Within DFT-r2SCAN, Sr3YPt8 (No. 160) is found to have a volume per atom of 19.6 Å^3/atom. La3CO2 (No. 71) was studied in DFT-r2SCAN, where its volume per atom equals 18.4 Å^3/atom.